Simulation summary

trigonal Rb2TeO3 (P-3, no. 147)
functional: an independent-particle absorption spectrum (r2SCAN, shifted to HSE06's gap)
birefringence at 589 nm: 0.098
refractive index at 589 nm: 1.74
calculated height of the onset of absorption above the band gap: 0.18 eV

Cd2Nb2O7 (Fd-3m)
functional: an independent-particle absorption spectrum (r2SCAN, shifted to HSE06's gap)
birefringence at 589 nm: 0.000
refractive index at 589 nm: 2.37
calculated height of the onset of absorption above the band gap: 0.52 eV

α-NaSbS2
functional: an independent-particle absorption spectrum (r2SCAN+rVV10, shifted to HSE06's gap)
birefringence at 589 nm: 0.488
refractive index at 589 nm: 3.25
calculated height of the onset of absorption above the band gap: 0.33 eV

monoclinic NbOCl2 (C2, no. 5)
functional: an independent-particle absorption spectrum (r2SCAN+rVV10, shifted to HSE06's gap)
birefringence at 589 nm: 0.728
refractive index at 589 nm: 2.46
calculated height of the onset of absorption above the band gap: 0.20 eV

ilmenite-type TiSnO3 (R-3)
functional: an independent-particle absorption spectrum (r2SCAN, shifted to HSE06's gap)
birefringence at 589 nm: 0.132
refractive index at 589 nm: 2.38
calculated height of the onset of absorption above the band gap: 0.50 eV

cubic MoSnO4 (P213, no. 198)
functional: an independent-particle absorption spectrum (r2SCAN, shifted to HSE06's gap)
birefringence at 589 nm: 0.000
refractive index at 589 nm: 2.25
calculated height of the onset of absorption above the band gap: 0.01 eV

rhombohedral ScKSe2 (R-3m, no. 166), gap: own, wavelength: 589, thickness: 500
functional: r2SCAN+rVV10
birefringence at 589 nm: 0.473

orthorhombic K2TeI2Cl4 (Pnnm, no. 58)
functional: an independent-particle absorption spectrum (r2SCAN+rVV10, shifted to HSE06's gap)
birefringence at 589 nm: 0.869
refractive index at 589 nm: 2.52
calculated height of the onset of absorption above the band gap: 0.00 eV

rhombohedral Cu3K3Sb2 (R-3m, no. 166)
functional: an independent-particle absorption spectrum (r2SCAN+rVV10, shifted to HSE06's gap)
birefringence at 589 nm: 0.647
refractive index at 589 nm: 3.80
calculated height of the onset of absorption above the band gap: 0.02 eV

trigonal K2SeF6 (P-3m1, no. 164)
functional: an independent-particle absorption spectrum (r2SCAN, shifted to HSE06's gap)
birefringence at 589 nm: 0.026
refractive index at 589 nm: 1.66
calculated height of the onset of absorption above the band gap: 0.48 eV

2H-NbLiSe2
functional: an independent-particle absorption spectrum (r2SCAN+rVV10, shifted to HSE06's gap)
birefringence at 589 nm: 1.906
refractive index at 589 nm: 4.87
calculated height of the onset of absorption above the band gap: 0.69 eV

monoclinic CuCaBO3 (P21/m, no. 11)
functional: an independent-particle absorption spectrum (r2SCAN+rVV10, shifted to HSE06's gap)
birefringence at 589 nm: 0.328
refractive index at 589 nm: 2.03
calculated height of the onset of absorption above the band gap: 0.46 eV

rhombohedral MoCd2MgO6 (R3, no. 146)
functional: an independent-particle absorption spectrum (r2SCAN, shifted to HSE06's gap)
birefringence at 589 nm: 0.044
refractive index at 589 nm: 2.47
calculated height of the onset of absorption above the band gap: 0.24 eV

trigonal HfSb2O6 (P3, no. 143)
functional: an independent-particle absorption spectrum (r2SCAN, shifted to HSE06's gap)
birefringence at 589 nm: 0.078
refractive index at 589 nm: 2.22
calculated height of the onset of absorption above the band gap: 0.10 eV

orthorhombic InZnAsTe (Pmn21, no. 31)
functional: an independent-particle absorption spectrum (r2SCAN+rVV10, shifted to HSE06's gap)
birefringence at 589 nm: 0.062
refractive index at 589 nm: 3.47
calculated height of the onset of absorption above the band gap: 0.06 eV

tetragonal Ba10Te8I9Cl3 (P4, no. 75)
functional: an independent-particle absorption spectrum (r2SCAN+rVV10, shifted to HSE06's gap)
birefringence at 589 nm: 1.470
refractive index at 589 nm: 3.34
calculated height of the onset of absorption above the band gap: 0.04 eV

rhombohedral Pb2LiRbTe3 (R3m, no. 160), gap: own, wavelength: 589, thickness: 500
functional: r2SCAN+rVV10
birefringence at 589 nm: 0.877

Hg2Ge2O5 (C2)
functional: an independent-particle absorption spectrum (r2SCAN, shifted to HSE06's gap)
birefringence at 589 nm: 0.406
refractive index at 589 nm: 2.03
calculated height of the onset of absorption above the band gap: 0.28 eV

Sr3P4 (Fdd2)
functional: an independent-particle absorption spectrum (r2SCAN+rVV10, shifted to HSE06's gap)
birefringence at 589 nm: 0.677
refractive index at 589 nm: 3.50
calculated height of the onset of absorption above the band gap: 0.26 eV

LiCuCO3 (Cmcm)
functional: an independent-particle absorption spectrum (r2SCAN+rVV10, shifted to HSE06's gap)
birefringence at 589 nm: 0.264
refractive index at 589 nm: 1.94
calculated height of the onset of absorption above the band gap: 1.02 eV

In2ZrBr3Cl3 (R3)
functional: an independent-particle absorption spectrum (r2SCAN+rVV10, shifted to HSE06's gap)
birefringence at 589 nm: 0.091
refractive index at 589 nm: 2.29
calculated height of the onset of absorption above the band gap: 0.18 eV

ScIn2Cl4F (P4/mmm)
functional: an independent-particle absorption spectrum (r2SCAN+rVV10, shifted to HSE06's gap)
birefringence at 589 nm: 0.015
refractive index at 589 nm: 2.16
calculated height of the onset of absorption above the band gap: 0.07 eV

orthorhombic SnNa2O2 (Pbca, no. 61)
functional: an independent-particle absorption spectrum (r2SCAN+rVV10, shifted to HSE06's gap)
birefringence at 589 nm: 0.339
refractive index at 589 nm: 2.25
calculated height of the onset of absorption above the band gap: 0.33 eV

monoclinic RbSbS2 (C2/c, no. 15), gap: own, wavelength: 589, thickness: 500
functional: DFT (r2SCAN)
birefringence at 589 nm: 1.009

TcO3F (P-421m)
functional: an independent-particle absorption spectrum (r2SCAN+rVV10, shifted to HSE06's gap)
birefringence at 589 nm: 0.137
refractive index at 589 nm: 2.37
calculated height of the onset of absorption above the band gap: 0.36 eV

orthorhombic CsP5 (Imm2, no. 44)
functional: an independent-particle absorption spectrum (r2SCAN, shifted to HSE06's gap)
birefringence at 589 nm: 0.715
refractive index at 589 nm: 2.40
calculated height of the onset of absorption above the band gap: 0.33 eV

monoclinic Sn2GaBr5 (P21/c, no. 14)
functional: an independent-particle absorption spectrum (r2SCAN+rVV10, shifted to HSE06's gap)
birefringence at 589 nm: 0.094
refractive index at 589 nm: 2.48
calculated height of the onset of absorption above the band gap: 0.45 eV

orthorhombic TiCdRb2Se4 (Fddd, no. 70)
functional: an independent-particle absorption spectrum (r2SCAN, shifted to HSE06's gap)
birefringence at 589 nm: 0.138
refractive index at 589 nm: 2.26
calculated height of the onset of absorption above the band gap: 0.19 eV

Na2Zn2AsP (P-6m2)
functional: an independent-particle absorption spectrum (r2SCAN+rVV10, shifted to HSE06's gap)
birefringence at 589 nm: 0.822
refractive index at 589 nm: 3.46
calculated height of the onset of absorption above the band gap: 0.06 eV

monoclinic Hg4SiS6 (Cc, no. 9)
functional: an independent-particle absorption spectrum (r2SCAN+rVV10, shifted to HSE06's gap)
birefringence at 589 nm: 0.123
refractive index at 589 nm: 2.91
calculated height of the onset of absorption above the band gap: 0.05 eV

monoclinic SnK2I4 (C2/m, no. 12)
functional: an independent-particle absorption spectrum (r2SCAN+rVV10, shifted to HSE06's gap)
birefringence at 589 nm: 0.168
refractive index at 589 nm: 2.13
calculated height of the onset of absorption above the band gap: 0.02 eV

trigonal Cd2K2Si2O7 (P-31m, no. 162)
functional: an independent-particle absorption spectrum (r2SCAN, shifted to HSE06's gap)
birefringence at 589 nm: 0.005
refractive index at 589 nm: 1.75
calculated height of the onset of absorption above the band gap: 1.14 eV